First-principles data

r2SCAN on HSE06 geometries gives v(O)-Sc(Zr) in monoclinic ZrO₂ (space group No. 14) (charge +2, spin 1/2, on the O site with 3 Zr at a mean 2.09 Å, about C1 symmetry, nucleus: Zr with 7 O at 2.05 to 2.36 Å, 2.36 Å from the atom with the most spin) a ⁹¹Zr quadrupole coupling constant CQ of -36.6 MHz and an atomic spin population (Voronoi partitioning) of -0.009 electrons.
ωB97M-V/C-PCM//B3LYP-D4 gives the Si-O bond-breaking step in wet etching of Al silicate by aqueous HF₂⁻ (cluster model SiF₃-OAl(OH)₂(H₂O)) (3 further explicit waters, etchant at 1 mol/L, associative path) (remark: this method missed its lab check; includes the metal's uptake of water; the metal may hold too few waters; forms with a further bridge, which can be much lower, were left out) a free energy of the pre-reaction complex with respect to the isolated reactants at 25 °C of -17.3 kJ mol⁻¹, a Gibbs free energy of the first transition state (Si-F bond formation) relative to the separated reactants at 25 °C of -13.7 kJ mol⁻¹, a ΔG(INT1, adduct) at 25 °C relative to separated reactants of -34.2 kJ mol⁻¹, a Gibbs free energy change from the separated reactants to the second intermediate, an adduct, at 25 °C of -33.3 kJ mol⁻¹, a ΔG of TS3 vs. separated reactants (Si-F bond forming, 2 H transfers, 25 °C) of -13.3 kJ mol⁻¹ and a relative Gibbs energy of intermediate 3 (adduct, 25 °C, separated reactants = 0) of -60.8 kJ mol⁻¹.
HISS + transition-state theory with a kT/h prefactor gives near-interface V_O, SiO₂ on the polar faces of GaN (1.1 Å into the amorphous SiO2 from interface 2, the N face, (000-1), of GaN against SiO2, total charge 0, reaction: Si-Si + a free H atom → Si• + H-Si, or a bridge of H) (remark: one path at one site in one model; not checked against measurements) a lg(kf/s⁻¹), ZPE-corrected, at 125 °C of -0.8, a lg(kf/s⁻¹), ZPE-corrected, at 400 °C of 5.1, a zero-point-corrected log10 of the reverse reaction rate in s⁻¹ at 125 °C of -11.8 and a zero-point-corrected log10 of the reverse reaction rate in s⁻¹ at 400 °C of -1.5.
harmonic transition-state theory on RPBE//rev-vdW-DF2 gives CNH* dissociation into NH* and C* on Si-terminated HfSi(210), cell axes b < c < a (remark: the surface itself rearranges; a much lower path may exist) a base-10 logarithm of the forward reaction rate constant in s⁻¹ at 200 °C of -0.5, a base-10 logarithm of the forward reaction rate constant in s⁻¹ at 300 °C of 1.9, a base-10 logarithm of the forward reaction rate constant in s⁻¹ at 400 °C of 3.5 and a log₁₀(k_−1/s⁻¹), reverse step, per site with θ = 1 for each reacting adsorbate, T = 300 °C of -2.6.
DFT (r2SCAN) predicts that N(O)-Al(La) in hexagonal La₂O₃ (space group No. 164) (charge -1, at a 4-fold site of O, C1 but nearly Cs symmetry, local vibrational mode: the 4th highest of 4, mainly a stretch of O-Al) (remark: its lab check passed, but had no case like this; may lie within the host's longitudinal optical band) has a harmonic wavenumber shift Δν for ¹⁵N-for-¹⁴N substitution at the defect's nitrogen atom of -0.6 cm-1 and a ¹⁶O → ¹⁸O isotope shift of the harmonic frequency for an O atom 1.84 Å from the defect Al atom of -9.7 cm-1.
rev-vdW-DF2//r2SCAN+rVV10 predicts that the reaction ZnCl2* → Zn vacancy + ZnCl2(g) at a top Zn atom (originally bonded to 5 F) on ZnF₂(101) facet (1.32 nm² cell) (remark: not checked against measurements; a state may be metastable) has an etch product desorption energy of 2.46 eV.
hybrid DFT (HSE06) predicts that a native C interstitial complexed with substitutional vanadium on the Si site in 4H-SiC (4H polytype, charge +2, spin 1/2, on the quasi-cubic site of Si, about Cs symmetry, nucleus: Si with 4 C at 1.87 to 1.90 Å, 4.09 Å from the atom with the most spin, mean of 2 alike) (remark: the isotropic part lacks core polarization) has a Si-29 contact hyperfine constant of -10.9 MHz and a silicon-29 dipolar hyperfine coupling constant (A∥ − A_iso)/2 of -2.23 MHz.
DD-r2SCAN gives Zr(Si)-S(O) in alpha-quartz SiO₂ (space group No. 154) (net spin 0 μB at charge +2 and 1 μB at charge +1, in a metastable form at charge +1) (remark: it has rearranged away from the named sites; a lower electronic state was found; one vibration describes it poorly; such values missed their lab check) a Huang–Rhys factor on the q = +2 potential energy surface, starting from the q = +1 structure of 87, an effective harmonic phonon energy of the q = +2 potential energy curve in the +2/+1 configuration coordinate diagram of 35 meV, a Huang–Rhys factor on the q = +1 potential energy surface, starting from the q = +2 structure of 210 and an effective harmonic phonon energy of the q = +1 potential energy curve in the +2/+1 configuration coordinate diagram of 18 meV.
PBEsol ΔSCF on r2SCAN+rVV10 geometries predicts that a C atom (bonded to 3 H and C) of intact adsorbed BuPO3H2 on Ru(0001) slab with an ordered (2×2) overlayer of O adatoms in threefold hcp positions (¼ monolayer) (coverage 0.57 per nm²) (remark: not checked against measurements) has a core-level C 1s binding-energy shift (relative to C bonded to 3 H and C in gaseous BuPO3H2, after adding the adsorbate-free surface's work function) of -1.29 eV.
r2SCAN ΔSCF on r2SCAN+rVV10 geometries predicts that a surface O atom (bonded to 2 H and Hf; donating an H bond to O; 0.2 Å above the adsorbate-free surface's top heavy atom) beside intact adsorbed Cr(CO)6 on hydroxylated monoclinic HfO2(-111), with 2.3 terminal OH and 2.3 bridging OH per nm² (coverage 0.76 per nm²) (remark: its lab check passed, but had no case like this; a bond of the surface opens) has an O 1s core-level binding energy (CLBE, from the surface's pre-adsorption vacuum level, aligned to one measured peak) of 539.53 eV, an O 1s BE shift from the substrate signal of 4.32 eV, an O 1s BE shift from the substrate line (initial-state part only) of 2.29 eV and a final-state term of ΔEB(O 1s) relative to the substrate peak of 2.03 eV.
HSE06 on r2SCAN geometries gives an O atom (bonded to 4 In; 3.83 Å from the defect) at interstitial H (charge +1; as a hydroxyl; nearest metals In at 2.6 Å, In at 2.6 Å, In at 2.6 Å, In at 2.8 Å and Zn at 2.8 Å) in amorphous oxide of In and Zn in the atomic ratio 5:1 (remark: such values missed their lab check; a learned potential made the glass; includes a lasting rearrangement of the glass) a nuclear quadrupole coupling constant C_Q of ¹⁷O of 1.39 MHz.
DFT (r2SCAN) gives Mn-substituted ZnO in the layered hexagonal phase, kept flat, with Mn at 8.33% cation-site occupancy (stress-free, one quasi-random Zn44Mn4O48 cell) (remark: not checked against measurements; a structure has almost no gap, so the k-mesh may be too coarse) a ΔE vs. wurtzite (B4) of 110.3 meV per formula unit.